{"compound": "amorphous InGaZnO4 (cooled at 270 K/ps)", "system": "O atom (bonded to 1 In, 1 Ga and 1 Zn; 3.44 Å from the defect) at an O vacancy (charge +2; the missing O was bonded to 3 In and 1 Zn; nearest metals In at 1.8 Å, Zn at 2.2 Å, In at 2.4 Å, In at 2.6 Å and Zn at 3.3 Å)", "method": "LAK on r2SCAN geometries", "remark": "such values missed their lab check; a learned potential made the glass; includes a lasting rearrangement of the glass", "quadrupole coupling C_Q of ¹⁷O [MHz]": 4.81}